DFT results

rhombohedral SrZn(CO3)2 (space group R-3, rhombohedral) | DFT (r2SCAN) (remark: has imaginary modes) | wavenumber of the most imaginary phonon mode -16 cm^-1 | frequency of the highest phonon mode 1560 cm^-1 | highest LO phonon frequency at Γ 1560 cm^-1
tetragonal Fe4Ga (space group I4/m, tetragonal) | DFT (r2SCAN) (remark: has imaginary modes) | wavenumber of the most imaginary phonon mode -58 cm^-1 | frequency of the highest phonon mode 309 cm^-1
monoclinic Ag3AuF6 (space group P21/c, monoclinic) | DFT (r2SCAN) (remark: has imaginary modes) | wavenumber of the most imaginary phonon mode -13 cm^-1 | frequency of the highest phonon mode 566 cm^-1 | highest LO phonon frequency at Γ 566 cm^-1
orthorhombic Ag2Zr(SeO3)2F2 (space group Cmce, orthorhombic) | DFT (r2SCAN) (remark: has imaginary modes) | wavenumber of the most imaginary phonon mode -16 cm^-1 | frequency of the highest phonon mode 843 cm^-1 | highest LO phonon frequency at Γ 839 cm^-1
CaSnTe2 (space group P4/mmm) | r²SCAN+rVV10 (remark: has imaginary modes) | wavenumber of the most imaginary phonon mode -25 cm^-1 | frequency of the highest phonon mode 200 cm^-1 | highest LO phonon frequency at Γ 182 cm^-1
MoTe2 (space group P-6m2) | r²SCAN+rVV10 (remark: has imaginary modes) | wavenumber of the most imaginary phonon mode -8 cm^-1 | frequency of the highest phonon mode 293 cm^-1
tetragonal BaLaScO4 (space group I4mm, tetragonal) | DFT (r2SCAN) (remark: has imaginary modes) | wavenumber of the most imaginary phonon mode -141 cm^-1 | frequency of the highest phonon mode 750 cm^-1 | highest LO phonon frequency at Γ 670 cm^-1
trigonal AgTa(AsO4)2 (space group P-3m1, trigonal) | DFT (r2SCAN) (remark: has imaginary modes) | wavenumber of the most imaginary phonon mode -87 cm^-1 | frequency of the highest phonon mode 1056 cm^-1
triclinic Ca2CrWO6 (space group P-1, triclinic) | r²SCAN+U (remark: has imaginary modes) | wavenumber of the most imaginary phonon mode -120 cm^-1 | frequency of the highest phonon mode 845 cm^-1
triclinic ZnTaO3 (space group P-1, triclinic) | DFT (r2SCAN) (remark: has imaginary modes) | wavenumber of the most imaginary phonon mode -64 cm^-1 | frequency of the highest phonon mode 978 cm^-1
monoclinic AlV3O6 (space group C2, monoclinic) | r²SCAN+U (remark: has imaginary modes) | wavenumber of the most imaginary phonon mode -305 cm^-1
tetragonal MnNbMoO6 (space group P42nm, tetragonal) | r²SCAN+U (remark: has imaginary modes) | wavenumber of the most imaginary phonon mode -29 cm^-1 | frequency of the highest phonon mode 826 cm^-1
tetragonal Sr2Pb2EuCu3O8 (space group P4/mmm, tetragonal) | DFT (r2SCAN) (remark: has imaginary modes) | wavenumber of the most imaginary phonon mode -159 cm^-1
orthorhombic Ba2SnTeS5 (space group Cmc21, orthorhombic) | r²SCAN+rVV10 (remark: has imaginary modes) | wavenumber of the most imaginary phonon mode -77 cm^-1 | frequency of the highest phonon mode 332 cm^-1
tetragonal PrNiSb2 (space group P4/nmm, tetragonal) | DFT (r2SCAN) (remark: has imaginary modes) | wavenumber of the most imaginary phonon mode -36 cm^-1 | frequency of the highest phonon mode 207 cm^-1
tetragonal AlV2O4 (space group I41/amd, tetragonal) | r²SCAN+U (remark: has imaginary modes) | wavenumber of the most imaginary phonon mode -275 cm^-1